DFT results

Ag2PtBr5 in Cmcm was studied in r2SCAN+rVV10, where its shortest Pt–Br distance equals 2.45 Å and its shortest Ag–Br distance equals 2.72 Å.
SnInCu₂S₄ in I4̄2m was studied in r2SCAN, where its shortest Cu–S distance equals 2.32 Å, its shortest In–S distance equals 2.49 Å and its shortest Sn–S distance equals 2.61 Å.
MoTi₂ in C2/m was studied in r2SCAN, where its shortest Ti–Mo distance equals 2.55 Å.
C₇H₁₂O₂ in P2₁ was studied in r2SCAN+rVV10, where its shortest C–H distance equals 1.09 Å and its shortest C–O distance equals 1.22 Å.
Within r2SCAN, scandium oxyfluoride in P4₁2₁2 is found to have a shortest Sc–O distance of 1.95 Å and a shortest Sc–F distance of 2.13 Å.
Within r2SCAN, Sn₂Co₂La in P4/nmm is found to have a shortest Co–Sn distance of 2.58 Å and a shortest La–Co distance of 3.34 Å.
Within r2SCAN+rVV10, SiS₂O₈ in C2/m is found to have a shortest S–O distance of 1.41 Å and a shortest Si–O distance of 1.77 Å.
Cu₂Pt₃Rh in P4/mmm was studied in r2SCAN, where its shortest Pt–Cu distance equals 2.64 Å and its shortest Rh–Pt distance equals 2.74 Å.